Calculated properties

Q: What does r2SCAN meta-GGA give for Al2As3Ga2Sb (space group Pmm2)?
A: The mixing enthalpy with respect to Pmm2 Al4As3Sb and Pmm2 Ga4As3Sb is 3.523 meV atom⁻¹.